amorphous oxide with a metal composition of In:Ga:Zn = 5:1:6, O atom (bonded to 2 In, 1 Ga and 1 Zn at 1.82 to 2.45 Å), pristine structure from quench run 4
functional: r²SCAN with semicore states
remark: such values missed their lab check; a learned potential made the glass
quadrupole coupling C_Q of ¹⁷O: 4.05 MHz

O vacancy decorated with 2 F atoms near the amorphous HfO2/amorphous In3GaZn2O8 interface, 0.1 angstroms inside the HfO2 (amorphous) from interface 1
functional: HSE06
remark: one site in one model; the glass itself may hold the carrier; this method missed its lab check
transition level above valence band of amorphous In3GaZn2O8 (+1/0): 0.36 eV

self-trapped holes (a peroxide at charge +2) in amorphous In-Ga-Zn oxide (In:Ga:Zn = 2:1:1), on atoms within a few Å of an O site at the top of the valence band, originally bonded to Zn at 1.92 Å, In at 2.06 Å, In at 2.13 Å, Fermi level at the conduction band minimum, against the perfect film
functional: DD-PBE0
remark: a learned potential made the glass; not checked against measurements, and a related check on crystals missed; one site in one model
formation energy (charge +2): 3.62 eV

amorphous oxide with a metal composition of In:Ga:Zn = 2:2:1, O atom (bonded to 3 In and 1 Zn; 3.82 Å from the defect) at interstitial H (charge -1; as a hydroxyl; nearest metals Ga at 2.4 Å, Zn at 2.6 Å, Zn at 2.6 Å, In at 2.8 Å and Ga at 2.9 Å)
functional: LAK on r²SCAN geometries
remark: such values missed their lab check; a learned potential made the glass; it may ionize in a larger cell; metals trap two of the electrons, and in HSE06 such forms are almost never as stable as charge +1
quadrupole coupling C_Q of ¹⁷O: 2.57 MHz

reactant complex of the gas-phase abstraction Ir(EtCp)(chd) + OH → Ir(cyclo[C(CH2CH2)CHCHCHCH])(chd) + H2O, doublet; chd: 1,3-cyclohexadiene
functional: ωB97X-D3(BJ)
entropy at 298 K and 1 bar relative to the separated reactants: -135.7 J/(mol K)
Ir-O distance (additional bond between the two reactants): 2.07 Å
Ir-O Mayer bond order (additional bond between the two reactants): 0.80
total Hirshfeld charge on the first reactant's atoms: 0.28 e
net spin population on the first reactant's atoms: 0.90

gas-phase reaction MoHF4 → MoF3 + HF
functional: transition-state theory on PBE0-D3(BJ)
remark: not checked against measurements; the products need a change of spin
log10 of the high-pressure rate constant in s⁻¹ (200 °C): -3.4
log10 of the high-pressure rate constant in s⁻¹ (300 °C): -0.4
log10 of the high-pressure rate constant in s⁻¹ (400 °C): 1.7

gaseous Ru(acac)(CO), name: (acetylacetonato)(carbonyl)ruthenium
functional: ωB97M-V without VV10//ωB97X-D3(BJ)
dipole moment: 3.55 D

Heusler MgNi2In (space group Fm-3m), (111) top surface, current in that plane and perpendicular to [10-1], single crystal with fully diffuse surfaces
functional: r²SCAN + a Boltzmann size-effect model
remark: not checked against measurements; its bulk resistivity comes from a calculation that missed its lab check
square-wire resistivity at 295 K (5 nm wide): 21.4 μΩ cm
square-wire resistivity at 295 K (10 nm wide): 14.1 μΩ cm
square-wire resistivity at 295 K (20 nm wide): 10.3 μΩ cm

the bcc Ta(110) / Si-terminated fluorite CoSi2(111) junction, listed from the bottom up, matched at 8:5 surface cells, strained by up to 0.8%, each crystal's close-packed rows turned from the last one's by 25°
functional: r²SCAN + Landauer transport
remark: this method missed its lab check on sharp joins of pure metals; an idealized interface
specific resistance: 1.40 fΩ m²
mean electron reflection probability (incident from the lower Ta): 74.4 %
mean electron reflection probability (incident from the upper CoSi2): 47.3 %
Landauer conductance per area: 0.4352 ×10¹⁵ S/m²

amorphous InGaZnO4 (cooled at 3 K/ps), In atom (bonded to 5 O; 2.62 Å from the defect) at an O vacancy (charge +2; the missing O was bonded to 3 In and 1 Zn; nearest metals In at 2.2 Å, In at 2.3 Å, In at 2.6 Å, Zn at 2.7 Å and Ga at 3.1 Å)
functional: r²SCAN
remark: such values missed their lab check, which had only other elements; a learned potential made the glass
quadrupole coupling C_Q of ¹¹⁵In: 159 MHz
field-gradient asymmetry η: 0.89

the aqueous equilibrium [B(OH)4]⁻ + H2O2 ⇌ [B(HO2)(OH)3]⁻ + H2O, ligand, in any protonation state: peroxide
functional: r²SCAN-D4/SMD//B3LYP-D4 with no outer waters
remark: not checked against measurements, and ωB97M-V/SMD's mean absolute error on binding constants is 8.1 log units
log10 of the equilibrium constant at 25 °C: 3.8

HfF4 (100), reaction Hf* + 4 F* + 3 CH3COOH(g) → Hf vacancy + HfF(CH3COO)3(g) + 3 HF(g) at a top Hf atom (originally bonded to 6 F), surface area of 1.52 nm² per cell
functional: r²SCAN+rVV10
remark: this method missed its lab check on which materials etch
overall reaction energy per atom removed: 3.74 eV

beta-trisilicon tetranitride, V_Si, charge -3, spin 1/2, about Cs symmetry, nucleus: Si with 4 N at 1.66 to 1.74 Å, 1.66 Å from the atom with the most spin
functional: PBEsol on HSE06 geometries
net spin on the atom (in its Voronoi cell): 0.008 electrons

anatase TiO2 (space group I41/amd), Mg on Ti's site next to interstitial H, charge -1, atom: O with 1 H at 0.98 Å, 2 Ti at 2.07 to 2.08 Å and 1 Mg at 2.13 Å, 1.0 Å from the defect
functional: r²SCAN ΔSCF
remark: such values missed their lab check
core-level O 1s binding-energy shift (relative to the perfect crystal): 1.47 eV
initial-state part of the O 1s shift (relative to the perfect crystal): 0.32 eV
final-state (screening) part of the O 1s shift (relative to the perfect crystal): 1.15 eV

a-Si2N2O with mixed termination (1.7 NH2 + 3.4 OH + 3.4 NH per nm²), reaction PH2(tBu) → C4H10P* + H* (by P-H scission, with the H going to the surface's N or O, opening one of the surface's Si-N bonds; PH2(tBu) = (tert-butyl)phosphine), A = 1.18 nm² per cell
functional: rev-vdW-DF2//r²SCAN+rVV10
remark: r2SCAN+rVV10 missed its lab check on barriers; its edge-sharing tetrahedra may be unusually reactive; one patch of a glass that a learned potential made; the slab has a lower form
activation barrier (from the adsorbed state): 1.85 eV
transition-state energy (relative to the separated reactants): 1.37 eV

clean Ge(111)-2×2 adatom surface, reaction GeH4(g) → GeH3* + H* (dissociative adsorption; GeH3 goes to the Ge rest atom and H to the Ge adatom) at an adatom and the nearest rest atom (bare Ge and bare Ge), A = 1.66 nm² per surface cell
functional: transition-state theory on HSE06-D3(BJ)//r²SCAN+rVV10
remark: r2SCAN+rVV10 missed its lab check on barriers
log10 of the rate of crossing the barrier in s⁻¹ (from the gas at 1 Torr, per free site, 300 °C): -1.6
log10 of the rate of crossing the barrier in s⁻¹ (from the gas at 1 Torr, per free site, 400 °C): -1.0
log10 of the rate of crossing the barrier in s⁻¹ (from the gas at 1 Torr, per free site, 500 °C): -0.5
log10 of the rate constant of crossing the barrier in s⁻¹ (from the adsorbed state, 300 °C): 3.9
log10 of the rate constant of crossing the barrier in s⁻¹ (from the adsorbed state, 400 °C): 4.9
log10 of the rate constant of crossing the barrier in s⁻¹ (from the adsorbed state, 500 °C): 5.6

F-containing a-Al2O3 with 0.9 HF/nm² adsorbed (rearranged structure), reaction HF(g) → HF(surface, split or whole), surface area of 1.11 nm² per cell
functional: HSE06//r²SCAN+rVV10
remark: not checked against measurements; a rebuilt layer, which a real surface needn't reach; one patch of a glass that a learned potential made
mean reaction energy (from zero up to this coverage): -1.55 eV

Al self-diffusion along the Σ19 (331)[1-10] symmetric tilt grain boundary in fcc Al
functional: r²SCAN
remark: this method missed its lab check
migration barrier of the Al vacancy (along [1-10]): 0.32 eV
migration barrier of the Al vacancy (along [11-6]): 0.70 eV
migration barrier of the Al self-interstitial (along [1-10]): 0.30 eV

alpha-quartz silicon(IV) oxide, N_i, total magnetic moment 1 μB for q = 0 and 0 μB for q = -1
functional: r²SCAN
mass-weighted displacement ΔQ between the charge states (0/-1): 6.24 amu^½ Å
largest displacement of an atom between the charge states (0/-1): 0.46 Å

amorphous In-Zn oxide (In:Zn = 1:3), Zn atom (neighbours O at 1.90, 1.95 and 2.03 Å; nearest metal Zn at 2.66 Å; 2.04 Å from the defect) at an O vacancy (charge +1; the missing O was bonded to 1 In and 3 Zn; nearest metals Zn at 2.0 Å, Zn at 2.2 Å, In at 2.4 Å, Zn at 2.8 Å and Zn at 3.4 Å)
functional: r²SCAN
remark: a learned potential made the glass; it may ionize in a larger cell; this form is never the stable one in HSE06
net s spin on the atom (in its PAW sphere): 0.022 electrons
net p spin on the atom (in its PAW sphere): 0.021 electrons
net d spin on the atom (in its PAW sphere): 0.029 electrons

hydroxylated β-Ga2O3(010), with 5.8 terminal OH and 5.8 bridging OH per nm², etch step HCl(g) → Cl (on 1 Ga) + H (on 1 OH) (HCl splitting its H-Cl bond, starting over Ga and O), simulation cell of 1.37 nm²
functional: r²SCAN+rVV10
theoretical gap of the thin slab with its surface states (before the step): 3.40 eV
theoretical gap of the thin slab with its surface states (with the products adsorbed): 3.23 eV

rutile TiO2 with 1 Al for Ti and 1 F for O in 8 formula units, lowest arrangement found, (110) film at -2% biaxial strain, space group Cm, the ideal rutile cell's axes a ≤ b, single domain at 0 K and fixed strain
functional: r²SCAN+rVV10 with its own Born charges and ε∞
remark: this method missed its lab check; the cell is polar, so this may be a frozen ferroelectric's response; undoped rutile TiO2 comes out much too soft
static permittivity along a: 57.5
static permittivity along b: 57.5
static permittivity along c: 47.5

a bilayer of α-In2Se3-type In2S3 (fourfold side up) on α-In2Se3-type In2S3 (fourfold side down) midway between AbBcA BaCcB and AbBcA CbAaC stacking, sites lettered from the bottom, anions in capitals
functional: rev-vdW-DF2
remark: not checked against measurements; a layer's own planes slip at some shifts, so it may keep its form only by symmetry; sensitive to the choice of valence shells
energy relative to AbBcA BaCcB stacking: 22.35 meV per unit cell
interlayer spacing between the facing atomic planes: 3.041 Å

wurtzite-type Al0.67Sc0.33N(0001) capacitor with Ti-terminated TiN(111) electrodes at zero bias, 8 cation planes thick, ordered alloy with zigzag chains of the rarer cation, rock-salt TiN strained to fit the film, single domain, with 1/3 N added for each outermost cation at its top interface, polarized away from the top interface
functional: HSE06 band edges on the r²SCAN+rVV10 line-up
remark: this method missed its lab check; the electrode is strained by up to 5.6%; an interface reacted; carriers spilled into the film in r2SCAN+rVV10, so barriers and fields reflect a pinned band edge, not the interface
electron barrier (interface that the polarization points away from): -0.04 eV
electron barrier (interface that the polarization points toward): 2.15 eV
hole barrier (interface that the polarization points away from): 4.41 eV
hole barrier (interface that the polarization points toward): 2.22 eV

PtSi (platinum monosilicide) (space group #62), vacancy-mediated Pt self-diffusion jump, jump distance 2.87 Å, fractional displacement (-0.5, 0, 0.12)
functional: RPBE + a wind-force scattering model
remark: the same calculation in r2SCAN missed its lab check; the crystal distorts easily, so it may depend on the cell; its sign is often wrong in transition metals
electron-wind coefficient K, the wind's effective charge times the resistivity (negative if pushed along the electron flow) (current along the jump): -498 μΩ cm

bare Ru(0001) slab, reaction HfCp(NMe2)3 → Hf(C5H5)(NMe2)2* + NMe2* (HfCp(NMe2)3 = (cyclopentadienyl)tris(dimethylamido)hafnium) at a full inhibitor layer of methanesulfonic acid (bound by MeSO3H → CH3SO3* + ½ H2; 5.7 per nm²), A = 1.57 nm² per cell
functional: r²SCAN+rVV10
remark: not checked against measurements; a structure isn't fully relaxed; an inhibitor lifts off the surface, over an unknown barrier; from a constrained structure, not a true saddle; includes a rearrangement of the surface; the inhibitors move aside, over an unknown barrier
transition-state energy (relative to the separated reactants): 4.00 eV
activation barrier (from the adsorbed state): 4.76 eV
shift of the transition-state energy by the inhibitor (inhibited less uninhibited surface, each at its best site): 6.48 eV

atomic Cl adsorbed on Si-terminated TiSi(210) (axes b < c < a)
functional: detailed balance with unit sticking on optB88-vdW//rev-vdW-DF2
remark: the same calculation in rev-vdW-DF2 missed its lab check on binding energies
log10 of the desorption rate constant in s⁻¹ (200 °C): -25.6
log10 of the desorption rate constant in s⁻¹ (300 °C): -18.7
log10 of the desorption rate constant in s⁻¹ (400 °C): -13.9

cubic aluminum monophosphide, Sn_Al
functional: r²SCAN
unpaired electrons (charge +1): 0.0
unpaired electrons (charge 0): 1

zinc blende Ge0.5Si0.5 (space group #216), Fe_Si, growth conditions chosen to minimise the dopant's formation energy, chemical potentials of -0.84 eV (Fe) and 0 eV (Si) referenced to the elements
functional: r²SCAN with HSE06 band edges
remark: not checked against measurements
formation energy with Fermi level at valence band top (charge 0): 3.00 eV
formation energy with Fermi level at valence band top (charge -1): 3.68 eV
formation energy with Fermi level at valence band top (charge -2): 4.62 eV
formation energy with Fermi level at valence band top (charge -3): 6.70 eV
formation energy with Fermi level in mid gap: 3.00 eV

wet-etch step in which HF in water breaks the Si-O bond of the SiO2 cluster model Si(OSiH3)F2-OSiH3, 1 further explicit water, etchant at 1 mol/L, associative path
functional: r²SCAN-D4/SMD//B3LYP-D4
remark: this method missed its lab check
Gibbs energy of the reactant complex relative to the separated reactants (25 °C): 19.7 kJ/mol
Gibbs energy of the first intermediate relative to the separated reactants (adduct, 25 °C): 40.4 kJ/mol
Gibbs energy of the second transition state relative to the separated reactants (H transfer, 25 °C): 44.6 kJ/mol
Gibbs energy of the second intermediate relative to the separated reactants (adduct, 25 °C): 28.9 kJ/mol
Gibbs energy of the third transition state relative to the separated reactants (Si-O breaks, 25 °C): 34.3 kJ/mol
Gibbs energy of the product complex relative to the separated reactants (25 °C): 26.1 kJ/mol

N on Se's site in free-standing monolayer 1T-SnSe2
functional: r²SCAN+rVV10
remark: not checked against measurements
formation energy when neutral (from N2 gas and solid Se): 2.70 eV

Hf0.5Zr0.5O2 + 6.25 at.% Sc (cation basis), orthorhombic Pbca, antipolar, with 1.56% of O sites empty to balance the dopant charge, on a (111) polar-phase template at +2% epitaxial strain, in its own energetically favored orientation, one Hf15Zr15Sc2O63 quasirandom configuration
functional: LDA
remark: not checked against measurements
energy relative to the polar Pca21 film: -7.2 meV per formula unit